Computed values

We ran optB88-vdW//rev-vdW-DF2 on Ir(CH2CHCHCH2)Cp adsorbed on Ir(100) (remark: the same calculation in rev-vdW-DF2 missed its lab check on binding energies) and found that its harmonic Gibbs free energy of adsorption at 10 Pa and 200 °C is -0.15 eV, its harmonic Gibbs free energy of adsorption at 10 Pa and 300 °C is 0.12 eV and its harmonic Gibbs free energy of adsorption at 10 Pa and 400 °C is 0.38 eV.